Computed values

Si2GeSn in R3m, no. 160, +4.5% shear strain between [11-20] and [0001] by PET-OMat-S (machine-learned potential) => energy relative to the unstrained cell 5.362 meV/atom, shear stress 1.513 GPa
PtNiAlAs in Pmn21, no. 31, -0.75% biaxial strain in the (001) plane by PET-MAD-S 1.6 (machine-learned potential) => energy relative to the unstrained cell 0.602 meV/atom, mean in-plane stress, positive in tension -0.876 GPa
Cu4TiS4 in I-42m, no. 121, -4.5% biaxial strain in the (001) plane, other dimensions held by PET-OMAD-S+D3(BJ) (machine-learned potential) => energy relative to the unstrained cell 50.98 meV/atom, mean in-plane stress, positive in tension -12.63 GPa
Pt3S3Te2Se, nanosheet, +2% biaxial strain in its plane by GGA-PBE => energy relative to the unstrained cell 7.999 meV/atom, mean in-plane stress, positive in tension 1.648 N/m